Simulation summary

HSE06 gives H interstitial near the amorphous Al₂O₃/amorphous SiO₂ interface (depth of 1.5 Å in amorphous SiO₂ from interface 2, 1 O neighbor(s) in charge state +1, 1 Al neighbor(s) in charge state -1) (remark: one site in one model; one charge is only metastable; this method missed its lab check) a transition level above valence band of amorphous Al2O3 (+1/0) of 5.72 eV, a transition level below conduction band of amorphous Al2O3 (+1/0) of -0.28 eV, a transition level above valence band of amorphous SiO2 (+1/0) of 6.21 eV and a transition level below conduction band of amorphous SiO2 (+1/0) of 1.27 eV. r2SCAN gives wurtzite AlN with Sc on 8.33% of the cation sites ((0001) film at +3% biaxial strain, one quasi-random Al44Sc4N48 cell) (remark: the same calculation in r2SCAN+rVV10 missed its lab check) an electromechanical coupling kt² of 19.6 %. r2SCAN predicts that V on Ru's site at the top of the slip by [001] on (110) in RuAl (Pm-3m) (remark: this method probably overstates the magnetism) has a Bader charge of V (on the site nearest the fault plane) of 0.67 e, a distance from V to its nearest atom (on the site nearest the fault plane) of 2.495 Å, a Bader charge of V (far from the fault) of 0.83 e and a distance from V to its nearest atom (far from the fault) of 2.572 Å. HSE06 ΔSCF on r2SCAN+rVV10 geometries predicts that a Si atom (bonded to 3 H and N) of gaseous (dimethylamino)silane (SiH3(NMe2)) (isolated gas-phase molecule) has a core-level Si 2p3/2 binding energy (from the vacuum level, calibrated to one measured line) of 106.73 eV and a core-level Si 2p3/2 binding-energy shift (relative to Si bonded to 4 H in gaseous SiH4) of -0.37 eV. LDA gives wurtzite AlN with 12.5% Mg and 12.5% Ti on the cation sublattice (σ = 0, single SQS configuration, Al₃₆Mg₆Ti₆N₄₈) (remark: not checked against measurements) a lattice constant a of 3.153 Å and a lattice constant c of 4.941 Å. PBEsol predicts that a single Cu adatom at an A-type step on Cu(111) with Sb in every other edge site (remark: the adatom is metastable, as it's lower once it enters or rearranges the surface; the added element's arrangement is assumed) has an energy at the step's foot relative to the terrace of -0.553 eV. r2SCAN predicts that the F dopant at the O site of amorphous Ga-Zn-O with cation ratio Ga:Zn = 1:5 (charge +1, as a fluoride ion, with F bonded to Ga at 1.93 Å, Ga at 1.96 Å, Zn at 2.15 Å) (remark: a learned potential made the glass; a lower form of another sort isn't counted) has a highest harmonic wavenumber of the defect's atoms, with the host held of 426 cm-1 and a Bader charge of that F of -0.79 e. r2SCAN gives Ag on Si's site in beta-Si3N4 (P63/m) (net spin 3 μB at charge 0 and 2 μB at charge -1) a mass-weighted displacement ΔQ between the charge states (0/-1) of 1.68 amu^½ Å and a largest displacement of an atom between the charge states (0/-1) of 0.13 Å. ωB97M-V/C-PCM//B3LYP-D4 gives the aqueous cleavage of the Si-N bond of SiH(OH)2-NHSiH3 (a cluster model of silicon nitride) by water (helped by H3PO4) (3 further explicit waters, etchant at 1 mol/L, associative path) (remark: this method missed its lab check; in ωB97M-V/SMD it lies below a neighboring minimum, so is no barrier from that side) a Gibbs energy of the second transition state relative to the separated reactants (H transfer, 25 °C) of 14.7 kJ/mol. HSE06 predicts that Sr incorporated on the Al sublattice in sapphire (Al₂O₃) (remark: a lower state may be missing; a charge may not be stable; not checked against measurements) has a zero phonon line (electron capture at charge 0) of 6.84 eV, a relaxation energy (electron capture at charge 0) of 1.67 eV, a mean phonon energy (electron capture at charge 0) of 90 meV, a lower bound on the Huang Rhys factor (electron capture at charge 0) of 18.5, a classical barrier to nonradiative capture (electron capture at charge 0) of 4.00 eV and an emission peak if radiative (electron capture at charge 0) of 5.17 eV. r2SCAN ΔSCF on r2SCAN+rVV10 geometries gives a surface Mo atom (bonded to 10 Mo, and to C and O of the adsorbate; 0.1 Å above the adsorbate-free surface's top heavy atom) beside intact adsorbed tBuCOOH on bare Mo(110) (coverage 0.89 per nm²) (remark: its lab check passed, but had no case like this) a core-level Mo 3d5/2 binding energy (from the Fermi level, calibrated to one measured line) of 227.79 eV, a core-level Mo 3d5/2 binding-energy shift (relative to the substrate's own line) of -0.11 eV, an initial-state part of the Mo 3d5/2 shift (relative to the substrate's own line) of 0.02 eV and a final-state (screening) part of the Mo 3d5/2 shift (relative to the substrate's own line) of -0.13 eV. r2SCAN+rVV10//rev-vdW-DF2 predicts that the CH₃CH₂C(O)CHCHCHC* + O* → CH₃CH₂C(O)CHCCHC* + OH* step on the (0001) surface of Ru (remark: the same calculation in rev-vdW-DF2 missed its lab check) has an activation barrier from the separately adsorbed reactants of 1.62 eV. RPBE predicts that the fcc Cu(111) – a-TiN – fcc Cu(111) junction, a-TiN melt-quenched and about 5 Å thick (lowest-energy of 3 small samples, listed bottom to top, close-packed rows parallel, both leads aligned) (remark: the same calculation in r2SCAN missed its lab check; a learned potential made the glass; the film has reacted with the leads) has a rigid work of separation (at the weakest rigid cut) of 1.11 J/m², a relaxed work of separation (at the weakest rigid cut) of 0.62 J/m², a rigid work of separation (between the lower Cu and the TiN) of 2.03 J/m² and a rigid work of separation (between the TiN and the upper Cu) of 1.11 J/m². PBE0-D3(BJ) gives gaseous Ta(NMe2)4 a Ta-N distance (centre to ligand) of 1.990 Å, an intrinsic atomic orbital charge on the central Ta of 1.30 e and a Bader charge on the central Ta of 2.31 e. ωB97X-D3(BJ) gives gaseous GaHFCl⁻ (doublet, anion of: chlorofluorohydridogallium) a Hirshfeld spin population on the F atom of 0.05 and a Hirshfeld spin population on the Cl atom of 0.08. rev-vdW-DF2 on r2SCAN+rVV10 geometries predicts that one Ar atom in densified amorphous SiO2 (at one cell's lowest site, centred 2.76 Å from the nearest atom of the undisturbed glass, closest contact Ar to O 2.88 Å) (remark: not checked against measurements; the glass is a bond-switching model) has a solution energy (from the free gas, negative if bound) of 0.18 eV. r2SCAN-D4//PBE0-D3(BJ) predicts that the gas-phase reaction Hf(NEt2)4 + HF → HfF(NEt2)3 + HNEt2 (remark: not checked against measurements) has a reaction enthalpy at 298 K of -136.7 kJ/mol. RPBE predicts that carbon solute at the Σ11[1-10](113) symmetrical tilt grain boundary in face-centered cubic iridium (one segregated atom for every 0.86 nm² of boundary) (remark: the same calculation in r2SCAN missed its lab check) has a segregation energy from an interstitial site in bulk Ir (negative if bound) (most stable site) of -0.50 eV. r2SCAN+rVV10 predicts that a shorted capacitor of polar (Pca21) Hf0.5Zr0.5O2 (001) between Co-ended CoSi2(001) electrodes (8 cation planes thick, ordered alloy, fluorite-type CoSi2 strained to fit the film, abrupt single-domain model, polarization counted from cubic fluorite, at the interface that the polarization points away from) (remark: not checked against measurements; the electrode is strained by up to 5.1%) has an areal density of contacts from the film's O to the electrode's Co of 15.1 per nm², a shortest length of contacts from the film's O to the electrode's Co of 2.02 Å, a mean length of contacts from the film's O to the electrode's Co of 2.03 Å, an areal density of contacts from the film's Hf to the electrode's Co of 11.4 per nm², a shortest length of contacts from the film's Hf to the electrode's Co of 3.21 Å and a mean length of contacts from the film's Hf to the electrode's Co of 3.45 Å. a collision-limit estimate on PBE0-D3(BJ) predicts that the gas-phase reaction Ru(C6H6)(chd) → Ru(C6H6) + chd (chd: 1,3-cyclohexadiene) (remark: not checked against measurements) has a log10 of an upper bound on the high-pressure rate constant in s⁻¹ (200 °C) of -17.5, a log10 of an upper bound on the high-pressure rate constant in s⁻¹ (300 °C) of -11.0 and a log10 of an upper bound on the high-pressure rate constant in s⁻¹ (400 °C) of -6.4. rev-vdW-DF2 gives a parallel bilayer of WS2 on MoS2 in AbA AbA stacking (atomic planes listed from the bottom, A/B/C for anions, layers strained to share one in-plane unit cell) (remark: not checked against measurements; sensitive to the choice of valence shells) an energy relative to AbA BcB stacking of 69.28 meV per unit cell and an interlayer spacing between the facing atomic planes of 3.639 Å. r2SCAN predicts that S at the coincidence interface of Ru(0001) with Al-terminated α-Al2O3(0001) (one solute atom per 0.76 nm², matched at 3:1 surface cells, rotated by 30°, Al2O3 strained by -1.6% and -1.6%) (remark: this method missed its lab check; an idealized interface, with no sites tried inside the Al2O3; the cell's two interfaces act on each other across the thin layer; a lower structure may exist) has a Rice-Wang change in the work of separation per solute atom (negative if embrittling) (solute on the Ru fracture surface) of -3.05 eV and a change in the work of separation per area (solute on the Ru fracture surface) of -0.64 J/m². LAK on r2SCAN geometries gives a Ga atom (neighbours O at 1.83, 1.85, 1.90 and 1.90 Å; nearest metal Zn at 3.01 Å; 4.36 Å from the defect) at an O vacancy (charge +1; the missing O was bonded to 2 In, 1 Ga and 1 Zn; nearest metals In at 2.0 Å, Zn at 2.2 Å, Ga at 2.3 Å, In at 2.8 Å and Zn at 3.2 Å) in glassy InGaZnO₄ (remark: not checked against measurements; a learned potential made the glass; it may ionize in a larger cell; the isotropic part lacks core polarization; this form is never the stable one in HSE06) an isotropic ⁶⁹Ga hyperfine coupling of 132 MHz, a principal ⁶⁹Ga hyperfine value (smallest in size) of 128 MHz, a principal ⁶⁹Ga hyperfine value (middle in size) of 128 MHz and a principal ⁶⁹Ga hyperfine value (largest in size) of 140 MHz. r2SCAN+rVV10//rev-vdW-DF2 predicts that the reaction cyclo[CH2CH2CH2CHCH]* → cyclo[CH2CH2CHCHCH]* + H* on Si-terminated TaSi2(10-12) (remark: the same calculation in rev-vdW-DF2 missed its lab check) has an activation barrier from the adsorbed reactant of 0.69 eV and an energy of the transition state relative to the gas-phase reactant of -0.55 eV. r2SCAN ΔSCF on r2SCAN+rVV10 geometries gives an S atom (in SH; bonded to H, and to Ga of the surface) of reacted H2S (split into SH (on Ga) and H (on N)) on clean GaN(10-10) (adsorbed at a surface density of 1.01 × 10¹⁴ per cm²) (remark: its lab check passed, but had no case like this; other products may be lower) a core-level S 2p3/2 binding energy (from the vacuum level of the adsorbate-free surface, calibrated to one measured line) of 166.98 eV. r2SCAN+rVV10 predicts that a surface O atom (bonded to H and 2 Hf, and to Hf of the adsorbate; 0.5 Å below the adsorbate-free surface's top heavy atom) beside reacted HfI4 (split into HfI3 (on Hf and O) and I (on Hf)) on monoclinic HfO₂(-111) hydroxylated to 2.3 bridged and 2.3 terminal OH groups/nm² (adsorbed at a surface density of 0.76 × 10¹⁴ per cm²) (remark: other products may be lower) has a bond length O-H of 0.97 Å, a shortest bond length O-Hf of 2.30 Å, a longest bond length O-Hf of 2.36 Å and a bond length O-Hf (to the adsorbate) of 2.24 Å. RPBE//rev-vdW-DF2 gives N₂ adsorbed on CoSi₂(110) exposing both Co and Si atoms (remark: the same calculation in rev-vdW-DF2 missed its lab check) an adsorption energy (negative if bound) of -0.30 eV and a formation energy (against NH3(g) and H2(g)) of 1.31 eV. rev-vdW-DF2 predicts that one more CO adsorbate on a Rh(211) slab preloaded with 5.6 CO per nm² (cell cross-section 1.07 nm^2) (remark: this method missed its lab check on clean surfaces) has an adsorption energy (negative if bound) of -1.91 eV and a change in adsorption energy from the clean surface (positive if weaker) of 0.26 eV. r2SCAN+rVV10 predicts that HCl on pristine cubic (bixbyite) In₂O₃(111) (coverage 0.56 per nm², reacted: split into Cl (on In) and H (on O), 1 Cl-H bond opened) (remark: not checked against measurements; other products may be lower) has a reactive adsorption energy from the gas (negative if exothermic) of -2.81 eV. ωB97M-V//ωB97X-D3(BJ) predicts that gaseous Pt(CO)(SMe2) (name: carbonyl(dimethyl sulfide)platinum) (remark: not checked against measurements) has an adiabatic ionization energy of 7.47 eV. scalar-relativistic r2SCAN predicts that a neutral Mg atom interacting with a neutral Ar atom in vacuum (lowest-energy spin-unrestricted solution found) has an expectation value of S² (2.6 Å apart) of 0.00, an expectation value of S² (2.8 Å apart) of 0.00, an expectation value of S² (3 Å apart) of 0.00, an expectation value of S² (3.25 Å apart) of 0.00, an expectation value of S² (3.5 Å apart) of 0.00 and an expectation value of S² (3.75 Å apart) of 0.00. RPBE//rev-vdW-DF2 predicts that the (110) surface of Pt2Si (I4/mmm) (outer planes as cut: Pt2/Si/Pt2/Si at depths of 0.0/1.4/2.8/4.2 Å, axes: 4.0 × 4.0 × 6.0 Å) (remark: not checked against measurements) has a surface energy (at mid-range chemical potentials) of 1.70 J/m².